Compound & Space group & System & Method & Work function Φ [eV] \\
\hline
hexagonal BaPd₅ & P6/mmm, hexagonal & (0001) face, 3 Pd termination above BaPd₂ & r2SCAN & 5.03 \\
trigonal Pb₂Bi₂Te₅ & P3̄m1, trigonal & (101̄1) face, Te termination above Te and Te & r²SCAN+rVV10 & 4.91 \\
MnRhAs2 & Pmc21 & (011) surface, ending in As over MnRhAs & r2SCAN & 4.89 \\
hexagonal Ba₂Sr₃InAl₅ & P6̄m2, hexagonal & (0001) face, Ba termination above Al & r2SCAN & 2.04 \\
LaOs2Si2 & I4/mmm & (001) surface, ending in La over Si & r2SCAN & 2.08 \\
trigonal MnFeGe & P3̄m1, trigonal & (101̄0) face, FeGe termination above 2 Mn & r2SCAN & 4.56 \\
tetragonal Ti₁₅TaO₃₂ & P4̄m2, tetragonal & (0 0 1) face, 4 O termination above 4 Ti, 4 O, 4 O, 4 Ti, 4 O, 4 O and 4 Ti & r²SCAN+U & 4.03 \\
NiPtIrO6 & P-31c & (0001) surface, ending in Ni over 3 O & r2SCAN & 4.79 \\